## trigonal AlGeTe3 (#162), T = 300 K
r²SCAN+rVV10 results
phonon frequency below which 50% of the heat is carried: 37 1/cm
phonon frequency below which 90% of the heat is carried: 72 1/cm

## monoclinic lutetium molybdate (#15), T = 600 K
DFT-r2SCAN results
phonon frequency below which 50% of the heat is carried: 56 1/cm
phonon frequency below which 90% of the heat is carried: 687 1/cm

## tetragonal Ti3Si (#86), T = 300 K
DFT-r2SCAN results
phonon frequency below which 50% of the heat is carried: 67 1/cm
phonon frequency below which 90% of the heat is carried: 144 1/cm

## 2H delafossite silver cobaltite, T = 300 K
r²SCAN+U results
phonon frequency below which 50% of the heat is carried: 150 1/cm
phonon frequency below which 90% of the heat is carried: 320 1/cm

## SmPS (Pnma), at 300 K
DFT-r2SCAN results
phonon frequency below which 50% of the heat is carried: 64 1/cm
phonon frequency below which 90% of the heat is carried: 144 1/cm

## melilite-type Eu2MnSi2O7, T = 300 K
r²SCAN+U results
phonon frequency below which 50% of the heat is carried: 36 1/cm
phonon frequency below which 90% of the heat is carried: 162 1/cm

## tetragonal Ca2CuO2F2 (#139), T = 300 K
DFT-r2SCAN results
phonon frequency below which 50% of the heat is carried: 118 1/cm
phonon frequency below which 90% of the heat is carried: 285 1/cm

## Gd3SbO3 (C2/m), at 300 K
DFT-r2SCAN results
phonon frequency below which 50% of the heat is carried: 48 1/cm
phonon frequency below which 90% of the heat is carried: 134 1/cm

## monoclinic RuPS (#14), T = 300 K
DFT-r2SCAN results
phonon frequency below which 50% of the heat is carried: 110 1/cm
phonon frequency below which 90% of the heat is carried: 210 1/cm

## orthorhombic Ag2SnSiTe4 (#42), T = 300 K
r²SCAN+rVV10 results
phonon frequency below which 50% of the heat is carried: 24 1/cm
phonon frequency below which 90% of the heat is carried: 88 1/cm

## La2CrSbO7 (Imma), at 600 K
r²SCAN+U results
phonon frequency below which 50% of the heat is carried: 68 1/cm
phonon frequency below which 90% of the heat is carried: 237 1/cm

## Sr2Zn2O2SeS (P3m1), at 300 K
DFT-r2SCAN results
phonon frequency below which 50% of the heat is carried: 56 1/cm
phonon frequency below which 90% of the heat is carried: 145 1/cm

## SrZrTeO6 (P312), at 600 K
DFT-r2SCAN results
phonon frequency below which 50% of the heat is carried: 65 1/cm
phonon frequency below which 90% of the heat is carried: 213 1/cm

## tetragonal AgIn5Se4S4 (#111), T = 300 K
r²SCAN+rVV10 results
phonon frequency below which 50% of the heat is carried: 27 1/cm
phonon frequency below which 90% of the heat is carried: 71 1/cm

## monoclinic Pt2SnSe6 (#12), T = 600 K
r²SCAN+rVV10 results
phonon frequency below which 50% of the heat is carried: 53 1/cm
phonon frequency below which 90% of the heat is carried: 110 1/cm

## ScGa7N8 (Cm), at 600 K
DFT-r2SCAN results
phonon frequency below which 50% of the heat is carried: 96 1/cm
phonon frequency below which 90% of the heat is carried: 198 1/cm